Calculations on antisite B on the N sublattice in h-boron nitride (at the measured lattice, charge +1, spin 1/2, about C1 symmetry, nucleus: B with 2 N at 1.41 to 1.44 Å and 1 B at 1.83 Å, 1.83 Å from the atom with the most spin) with HSE (remark: the state is in doubt; in a test radical the isotropic part was over 25% off the all-electron value) yield a principal ¹¹B hyperfine value (smallest in size) of 107 MHz, a principal ¹¹B hyperfine value (middle in size) of 107 MHz, a principal ¹¹B hyperfine value (largest in size) of 158 MHz and a core-polarization part of the isotropic ¹¹B hyperfine coupling of -15.2 MHz. With HSE, we obtain for the complex formed by an interstitial H atom and substitutional B on the C site in 3C-silicon carbide (3C polytype, charge +1, spin 1/2, about C2v symmetry, nucleus: B with 1 H at 1.18 Å and 4 Si at 2.01 to 2.03 Å, part of the defect and with the most spin) (remark: probably depends on the cell's size; in a test radical the isotropic part was over 25% off the all-electron value) a principal ¹¹B hyperfine value (smallest in size) of -13.1 MHz, a principal ¹¹B hyperfine value (middle in size) of -13.2 MHz, a principal ¹¹B hyperfine value (largest in size) of 43.5 MHz and a core-polarization part of the isotropic ¹¹B hyperfine coupling of -25.2 MHz.